Calculated properties

Task: estimate the r²SCAN result for vacancy-mediated migration of silicon in cubic nickel monoaluminide (space group Pm-3m) (begun from Si on an Ni site and an Ni vacancy, lowest pair configuration with Si relocated to an Al site).
Answer: local magnetic moment on Si in the transition state 0 Bohr magnetons, relaxation volume at the saddle point 9.1 Å³, nearest silicon-nickel distance at the transition state 2.08 Å and nearest silicon-aluminum distance at the transition state 2.51 Å

Task: estimate the ωB97M-V//r2SCAN+rVV10 result for the reaction Cu* + Cl* + DME(g) → Cu vacancy + CuCl(DME)(g) (DME = 1,2-dimethoxyethane) at a top Cu atom (originally bonded to 3 Cl) on (110) CuCl (1.60 nm² slab cell) (remark: not checked against measurements; the whole slab distorted, so it may not be the real surface).
Answer: ΔE_overall per atom removed 1.27 eV

Q: What does r2SCAN with semicore states give for a Zn atom (bonded to 4 O at 1.88 to 2.05 Å) in Ga-Zn-O in the amorphous phase (Ga:Zn at. ratio 1:5) (quenched, defect-free, sample ID 6) (remark: such values missed their lab check; a learned potential made the glass)?
A: The nuclear quadrupole coupling constant C_Q of ⁶⁷Zn is 20.5 MHz.

Task: estimate the r2SCAN+rVV10 result for the etch step (*O)3Si(CH3) + HF(g) + HF(g) → (*O)2SiF(CH3) + *OH + HF(g) (HF breaking the Si-O back bond, with a second HF as the proton's relay) on α-cristobalite SiO2(101) with 4.9 Si-CH3 per 100 Å² (A_cell = 1.63 nm²) (remark: the saddle covers only a later part of the step; so low a frequency is only rough).
Answer: lower limit for the imaginary reaction-coordinate frequency of the activated complex 100 cm^-1

Task: estimate the transition-state theory with Eckart tunneling on ωB97M-V//ωB97X-D3(BJ) result for the oxidative addition reaction NiCl2 + CH3CH2I → Ni(C2H5)Cl2I in the gas phase (remark: this method missed its lab check on rates; may be far slower at low pressure; backside and radical paths weren't searched).
Answer: log10 of the high-pressure-limit rate constant (cm³ molecule⁻¹ s⁻¹) at 100 °C -30.6, log10 of the high-pressure-limit rate constant (cm³ molecule⁻¹ s⁻¹) at 200 °C -27.0, log10 of the high-pressure-limit rate constant (cm³ molecule⁻¹ s⁻¹) at 300 °C -24.6 and log10 of the high-pressure-limit rate constant (cm³ molecule⁻¹ s⁻¹) at 400 °C -22.9

Task: estimate the r2SCAN+rVV10 result for one Ne atom in vitreous LaAlO3 (at one cell's bottleneck, in a ring of 2 Al, 2 La and 4 O atoms, centred 1.15 Å from the nearest atom of the undisturbed glass, closest contact Ne to O 2.33 Å) (remark: a learned potential made the glass; bonds of the glass change; the top is approximate, as no saddle converged).
Answer: length of the jump through the saddle point 4.3 Å, Δr_max of the glass atoms (initial to final state of the jump) 0.3 Å, saddle-point energy of that single hop relative to its higher-energy endpoint (lower-precision settings) 0.75 eV and ΔE‡ for that one hop from the deeper to the shallower site (coarser settings) 1.46 eV

Q: What does LAK on r2SCAN geometries give for a Ga atom (bonded to 4 O at 1.82 to 1.87 Å) (the lower in coupling of 2 such) in In-Ga-O in the amorphous phase (In:Ga at. ratio 1:5) (quenched, defect-free, sample ID 3) (remark: such values missed their lab check; a learned potential made the glass; the sign means little, as η is near 1)?
A: The NQCC C_Q for Ga-71 is -15.3 MHz.

Task: estimate the r2SCAN+rVV10 result for a ferroelectric Pca2_1 Hf0.5Zr0.5O2(001) film sandwiched between Ti-terminated TiN(111) electrodes under short-circuit conditions (8 cation planes thick, ordered alloy, rock-salt TiN strained to fit the film, single domain, polarization counted from cubic fluorite, with Ga in place of all the outermost cations and 1/2 O removed for each outermost cation at its top interface, polarized toward the top interface, at the interface that the polarization points toward) (remark: not checked against measurements; an interface reacted).
Answer: surface density of contacts between the film's O and the electrode's Ti 11.4 per nm², d_min(O_film–Ti_electrode) 1.97 Å, average O(film)–Ti(electrode) contact distance 2.01 Å, surface density of contacts between the film's Ga and the electrode's Ti 22.7 per nm², d_min(Ga_film–Ti_electrode) 2.59 Å and average Ga(film)–Ti(electrode) contact distance 2.94 Å

Task: estimate the r2SCAN with HSE06 band edges result for Li on Al's site in YAl3N4 (space group Cm) (an ordered alloy, on the 2a site with 4 N neighbours at a mean 1.95 Å).
Answer: ZPL (e⁻ capture at q = 0) 1.94 eV, lattice relaxation energy for electron capture by the 0 charge state 2.31 eV, mean phonon energy ħω for electron capture at q = 0 28 meV, lower-bound Huang-Rhys factor for capture of an electron by the defect with charge 0 81.2 and classical NMP barrier (e⁻ capture, initial charge state 0) 0.02 eV

Task: estimate the RPBE result for a twofold-coordinated N with a dangling bond (bonded to two Si) near Si3N4/Al0.25Ga0.75N interfaces on polar Al0.25Ga0.75N faces (4.8 Å into the amorphous Si3N4 from interface 2, the N face, (000-1), of Al0.25Ga0.75N against Si3N4, total charge 0, reaction: N-H + H′2 → N-H′ + HH′) (remark: one path at one site in one model; more than one step, with one saddle converged; HSE06 and r2SCAN have different tops; not checked against measurements).
Answer: saddle-point energy measured from the neutral passivated site and a gas-phase H2 molecule at infinite separation 2.59 eV

Q: What does DD-r2SCAN give for the hydrogen–titanium complex (H_i–Ti_Hf) in monoclinic hafnium dioxide (space group P21/c) (total magnetic moment 1 μB for q = -2 and 2 μB for q = -3) (remark: the pair isn't bound at some charges; the host also self-traps holes; such values missed their lab check)?
A: The PL FWHM (0 K, hole capture, initial charge -3) is 0.57 eV.

Task: estimate the HSE06-D3(BJ)//r2SCAN+rVV10 with a ωB97M-V cluster correction result for the etch step (*Si)(*SiH)2SiH + F2(g) → (*Si)(*SiH)2SiF + HF(g) (F2 replacing H) on Si(110):H (1 H per top Si) (A_cell = 1.25 nm²) (remark: not checked against measurements; the molecule's second half may instead land elsewhere or escape).
Answer: reaction energy ΔEr (free reactants to adsorbed products, desorption excluded) -6.83 eV and energy required to desorb the volatile reaction product 0.10 eV

Task: estimate the optB88-vdW//rev-vdW-DF2 result for atomic H adsorbed on Ru(0001) precovered with 1.9 cod per nm² (1.59 nm² cell, cod: 1,5-cyclooctadiene) (remark: the same calculation in rev-vdW-DF2 missed its lab check on clean surfaces).
Answer: H2(g)-referenced formation energy -0.39 eV

Q: What does HSE06 give for Mn on Si's site in zinc-blende SiGe (space group F-43m) (an ordered alloy, charge 0, spin 3/2, about C3v symmetry, nucleus: Ge with 3 Si at 2.38 Å and 1 Mn at 2.45 Å, 2.45 Å from the atom with the most spin) (remark: may be spin-contaminated; sensitive to the k-mesh; rough, as it's sensitive to the k-mesh; the isotropic part lacks core polarization)?
A: The a_iso(⁷³Ge) is 5.45 MHz and the uniaxial part (A∥ − A_iso)/2 of the Ge-73 hyperfine tensor is 0.01 MHz.

Q: What does LAK on r2SCAN geometries give for a Zn atom (bonded to 4 O; 3.40 Å from the defect) at an O vacancy (charge +2; the missing O was bonded to 1 In and 2 Zn; nearest metals Zn at 1.9 Å, Zn at 2.2 Å, Zn at 2.6 Å, In at 3.0 Å and In at 3.4 Å) in non-crystalline In–Ga–Zn oxide with [In]:[Ga]:[Zn] = 1:1:4 (remark: such values missed their lab check; a learned potential made the glass; the sign means little, as η is near 1)?
A: The nuclear quadrupole coupling constant C_Q of ⁶⁷Zn is -16.2 MHz.

Q: What does HSE06 give for Cd on Ga's site next to Cd on Ga's site in zinc-blende GaP (space group F-43m) (in its lowest form at each charge) (remark: not checked against measurements)?
A: The formation energy relative to the unstrained crystal at -1.5% hydrostatic volume strain, charge -1, Fermi energy at the valence band edge is 148 meV, the formation energy relative to the unstrained crystal at +1.5% hydrostatic volume strain, charge -1, Fermi energy at the valence band edge is -146 meV, the strain-induced change in formation energy of the defect in charge state -1 with the Fermi level at the valence band maximum, most favourable orientation, (001) biaxial strain of -2% is 25 meV, the strain-induced change in formation energy of the defect in charge state -1 with the Fermi level at the valence band maximum, most favourable orientation, (001) biaxial strain of +2% is -429 meV, the strain-induced shift in formation energy for the lowest-energy defect orientation, uniaxial stress along [110], -1% strain, q = -1, EF = E_VBM is -78 meV and the strain-induced shift in formation energy for the lowest-energy defect orientation, uniaxial stress along [110], +1% strain, q = -1, EF = E_VBM is -110 meV.

Q: What does HSE06 give for the titanium–magnesium complex (Ti_Hf–Mg_Hf) in ordered Hf0.5Zr0.5O2 (space group Pc) (polar o-phase, (001) planes stacked Hf/Zr/Hf/Zr, q = -1, spin state S = 1/2, local symmetry ~C1) (remark: this charge is never the stable one)?
A: The total spin population on the Hf atoms is -0.01 electrons, the total spin population on the Mg atoms is -0.01 electrons, the total spin population on the O atoms is 1.03 electrons, the total spin population on the Ti atoms is 0.00 electrons and the total spin population on the Zr atoms is -0.02 electrons.

Q: What does r2SCAN + Landauer transport give for Ag substituting for Al at the Σ5 (310)[001] symmetric tilt grain boundary in θ-CuAl2 (1.1 solute atoms/nm²) (remark: this method missed its lab check on pure metals' clean boundaries; may include another fault beside the boundary; may not be converged)?
A: The segregation-induced change in GB specific resistance is 0.064 fΩ m², the areal resistance is 0.567 fΩ m², the mean electron reflectance is 34.4 % and the specific Landauer conductance (per unit area) is 0.6072 ×10¹⁵ S/m².

Q: What does RPBE//rev-vdW-DF2 give for PF3 adsorbed on Al/Rh-terminated RhAl(110) precovered with 4.0 Al(CH3) per nm² (1.01 nm² cell) (remark: the same calculation in rev-vdW-DF2 missed its lab check on clean surfaces)?
A: The E_ads (negative if bound) is -0.97 eV and the ΔE_ads relative to the clean surface (positive = weaker adsorption) is 0.22 eV.

Q: What does RPBE//rev-vdW-DF2 give for CH3OH(ads) → CH2OH(ads) + H(ads) on Ir(111) at a CO precoverage of 3.9 nm⁻² (slab cell with a surface area of 1.03 nm²) (remark: any barrier to entering the layer is left out)?
A: The transition-state level on the energy profile, with the gas-phase reactant as zero is 1.28 eV.

Q: What does HSE06 on r2SCAN geometries give for one impact of a neutral 5 eV F atom on freestanding monolayer h-BN (incident along the normal, aimed at a point 0.1 Å from the highest B atom, on a line that passes 0.10 Å from B at the top and 1.38 Å from N at the top, slab at 0 K, at the moment of the greatest force on the projectile) (remark: not checked against measurements; one trajectory, not a mean)?
A: The E_pot relative to the resting slab plus the isolated projectile is 3.61 eV.

Task: estimate the r²SCAN result for Si at the Σ5 (210)[001] symmetric tilt grain boundary in fcc Al (most stable site, one solute atom per 0.89 nm²).
Answer: distance from the Si solute to the nearest Al atom 2.49 Å, net Bader charge of the Si solute -2.19 e and site volume of the Si solute from Voronoi tessellation 16.2 Å³

Task: estimate the rev-vdW-DF2 result for the reaction SiHN(C(CH3)(NCH3))(CH3)* → Me-amd* + SiH* on Co(0001) (Me-amd: N,N'-dimethylacetamidinate).
Answer: d(N–Si) at the transition state for the bond being cleaved 2.60 Å, magnitude of the imaginary frequency at the transition state in the rigid-slab approximation 89 cm^-1, net charge on the adsorbate at the saddle point (Bader partitioning) -0.08 e and zero-point energy correction to the forward activation energy -0.03 eV

Task: estimate the HSE06 result for an interstitial Cl atom near the interface of a Si4O5N2 layer on Si(001) (EF at the VBM of Si, vs. Cl2 molecules, 0.1 Å into the Si from interface 2, bonded to 1 Si (charge +1) and 1 Si (charge -1)) (remark: one site in one model; includes a wider rearrangement of the stack; the defect moves or rebonds away from this site; not converged with the cell's size; not checked against measurements).
Answer: defect formation energy in charge state -1 1.14 eV